{"formula": "InAlN2", "sg": "P3m1, trigonal", "case": "(0001) in-plane biaxial strain of -2%", "xc": "GW (G0W0@PBE)", "theoretical smallest valence-to-conduction band gap at the same k-point [eV]": 1.624, "lab value": "Al0.5In0.5N (alloy, wurtzite, P63mc): optical gap 2.56 eV (film, sputtered on sapphire, degenerate n-type 10^20-10^21 cm-3, Burstein-Moss shifted)"}